amorphous SiO$_2$ with 4.1×10¹⁴ OH/cm², reaction CoCp(CO)2 → Co(C5H5)(CO)* + CO (CoCp(CO)2 = dicarbonyl(cyclopentadienyl)cobalt), lateral cell area: 1.45 nm²; r2SCAN+rVV10 (remark: not checked against measurements; one patch of a glass that a learned potential made; the slab has a lower form); reaction energy from the separated reactants to the adsorbed products 1.17 eV; ΔE, separated reactants → separated products 1.35 eV; byproduct desorption energy, E$_{des}$ 0.18 eV
interstitial Ir solute atom in hydrogen-containing amorphous silicon nitride (SiN:H, 20% H), charge state q = 0, lowest-energy site per supercell, averaged over supercells; DFT (r2SCAN) (remark: this method missed its lab check; the glass is a bond-switching model); d$_{NN}$ of Ir 1.59 Å
clean platinum (111) surface, MoO2Cl2 adsorbed on a full inhibitor layer of 3-hexyne (bound by hexyne → C6H9* + ½ H2; 3.0 per nm²), lateral cell area: 1.67 nm²; r2SCAN+rVV10; nearest-neighbor distance from the molecule's O to inhibitor H 2.40 Å; Δz of the precursor's Mo from the undisturbed layer's top heavy atom, positive above it 1.5 Å; Bader charge of the adsorbate -0.37 e
gas-phase dissociation Sb(NMe2)2 → Sb(NMe2) + NMe2; CCSD(T)//ωB97X-D3(BJ) (remark: not checked against measurements; a ground state's spin is unsure); energy required to break the bond at T = 0 K 2.11 eV
one Re atom on a substrate-free 1T-PtSe$_2$ single layer with an isolated Se vacancy in the upper atomic plane of Se, relaxed adsorption geometry, approach from above; r2SCAN+rVV10 (remark: this method missed its lab check); height relative to the layer mid-plane (negative below) 1.24 Å
P42/nmc ZrO$_2$ with 12.5 cation% Si layered plane by plane into adjacent cation planes normal to the polar phase's c-axis, no external stress, supercell composition Zr$_{28}$Si$_4$O$_{64}$; r2SCAN+rVV10; cell volume per cation 33.01 Å3
single copper atom on the (100) face of iridium; DFT (PBEsol) (remark: the same calculation in r2SCAN+rVV10 missed its lab check on barriers); adatom migration barrier for hopping in the most favorable direction 0.741 eV
ScNi2Si2 (I4/mmm), (100) top surface, current in that plane and perpendicular to [010], single crystal with fully diffuse surfaces; r2SCAN + a Boltzmann size-effect model (remark: not checked against measurements; its bulk resistivity comes from a calculation that missed its lab check); resistivity of a 5 nm wide square wire at 295 K 21.5 μΩ·cm; resistivity of a 10 nm wide square wire at 295 K 16.2 μΩ·cm; resistivity of a 20 nm wide square wire at 295 K 13.4 μΩ·cm
elementary step AlH$_2$F* + * → AlH$_2$* + F* on Al$_3$Ti(110) with Al termination; rev-vdW-DF2 (remark: this method puts whole depositions too far uphill); reaction energy with each species adsorbed separately 0.42 eV
a-In$_2$O$_3$, O atom (bonded to 4 In at 2.13 to 2.20 Å), quenched, defect-free, sample ID 2; r2SCAN with semicore states (remark: such values missed their lab check; a learned potential made the glass); ¹⁷O C_Q -1.90 MHz
(100)-oriented HfF$_4$ surface, reaction Hf(CO)2* + 4 F* → Hf vacancy + HfF4(CO)2(g) at a top Hf atom (originally bonded to 6 F), lateral cell area of 1.52 nm²; rev-vdW-DF2//r2SCAN+rVV10 (remark: not checked against measurements); energy required for desorption of the etch product 2.84 eV
gas-phase dissociation nPrNH2⁺ → CH3CH2CH2NH + H⁺, parent molecule: propylamine; ωB97M-V//ωB97X-D3(BJ) (remark: not checked against measurements); dissociation energy D_0 9.00 eV
platinum cobaltate (CoPtO$_2$) (#166); DFT (r2SCAN); a-axis length of the hexagonal cell 2.822 Å; lattice parameter c (hexagonal setting) 17.788 Å
elementary step Rh(CH$_2$CHCH$_2$)(CO)$_2$* + H* → Rh(CO)$_2$* + CH$_3$CHCH$_2$* on Al/Rh-terminated RhAl(110); rev-vdW-DF2 (remark: this method missed its lab check; the saddle is only one stage's, and another may be higher; DFT didn't follow the whole path); activation energy E$_a$ (reference: reactants adsorbed separately) 0.76 eV
CuAl(001) surface Al vacancy (C2/m, Al/Cu-terminated), most stable ideal bulk termination, β = 125° cell setting; r2SCAN + transition-state theory with r2SCAN vibrations (remark: this method missed its lab check on pure metals' adatoms; its lowest form is Cu vacancy plus Cu on Al's site; a lower path may exist; an unusually large prefactor, for which the harmonic approximation is untested); lg D$_{defect}$ (D in cm²/s, 300 °C, ⊥ [0-10]) -14.9; lg(δD) for surface mass transport, δD in cm³/s, T = 100 °C, across [0-10], stoichiometric crystal -43.1; lg(δD) for surface mass transport, δD in cm³/s, T = 300 °C, across [0-10], stoichiometric crystal -30.2; lg(δD) for surface mass transport, δD in cm³/s, T = 400 °C, across [0-10], stoichiometric crystal -26.6
amorphous Ga-Zn oxide (Ga:Zn = 2:1), O atom (bonded to 4 Ga; 3.43 Å from the defect) at an O vacancy holding one H (charge +1; as H on metal; the missing O was bonded to 3 Ga; nearest metals Ga at 1.8 Å, Ga at 2.0 Å, Ga at 2.3 Å, Zn at 3.2 Å and Ga at 3.3 Å); DFT (r2SCAN) (remark: such values missed their lab check; a learned potential made the glass); ¹⁷O C_Q 2.84 MHz; η (EFG) 0.50
indium phosphide (InP) (#216), uniaxial tension along [100] superimposed on a constant hydrostatic tensile stress of 2 GPa, other stress components relaxed, stress and strain relative to the hydrostatic state; DFT (r2SCAN); transverse strain ε_[010] under an applied tensile strain of 1% -0.3 %; transverse strain ε_[010] under an applied tensile strain of 2.5% -0.8 %; transverse strain ε_[010] under an applied tensile strain of 5% -1.5 %; transverse strain ε_[010] under an applied tensile strain of 7.5% -2.2 %; transverse strain ε_[010] under an applied tensile strain of 10% -2.8 %; transverse strain ε_[010] under an applied tensile strain of 12.5% -3.3 %
CH$_2$NC(CH$_3$)NCH$_2$ on Ni-terminated δ-Ni$_2$Si(100), axes b < a < c; optB88-vdW//rev-vdW-DF2 (remark: the same calculation in rev-vdW-DF2 missed its lab check); formation energy relative to CH$_4$(g), NH$_3$(g) and H$_2$(g) 4.17 eV
the reaction AlH3(N(CH3)3)* → AlH2(N(CH3)3)* + H* on Al/Ni-terminated NiAl(110) precovered with 12.8 Al per nm², 0.94 nm² cell; harmonic transition-state theory on rev-vdW-DF2 (remark: this method missed its lab check on clean surfaces' barriers; may be too fast, as any rise to the separated fragments isn't counted); base-10 logarithm of the forward reaction rate constant in s⁻¹ at 200 °C 12.8; base-10 logarithm of the forward reaction rate constant in s⁻¹ at 300 °C 12.9; base-10 logarithm of the forward reaction rate constant in s⁻¹ at 400 °C 13.0; log10 of the reactive sticking probability at 300 °C 0.0
protolytic elimination of HBr from TaBr$_5$ + HI to form TaBr$_4$I in the gas phase; ωB97X-D3(BJ); r(Ta–Br) of the reacting bond in the first reactant 2.46 Å; Mayer bond index for the Ta-Br bond that reacts in the first reactant 1.15; Hirshfeld partial charge on the Ta atom of the first reactant 0.48 e; length of the hydrogen–iodine bond that reacts in the second reactant 1.61 Å; H–I Mayer bond order in the second reactant (reacting bond) 0.99
fluorite ceria, H interstitial; DFT (r2SCAN); Bader charge of the H atom in charge state +1 0.53 e; Bader charge of the H atom in charge state -1 -0.36 e
Cl-on-N defect at an inner N position in a single layer of MoSi$_2$N$_4$ in vacuum; rev-vdW-DF2 (remark: such values missed their lab check); trap level E$_t$ − E$_v$ (+/0) 0.19 eV; trap depth E$_c$ − E$_t$ (+/0) 1.58 eV; position of the +1/0 defect transition level relative to E$_{vac}$ -5.39 eV
bare W(110), reaction C4H7O* → C3H7* + CO* at a full inhibitor layer of butanoic acid (bound by nPrCOOH → C4H7O* + O* + ½ H2; 4.0 per nm²), 1.48 nm² cell; r2SCAN+rVV10; Bader partial charge on the reacting W atom in the transition-state structure 1.13 e
beta-silicon nitride (#176), complex formed by a C substitutional on Si and a H interstitial, charge +1, atom: C with 3 N at 1.37 to 1.41 Å, part of the defect; DFT (r2SCAN); ground-state Bader charge of C 1.55 e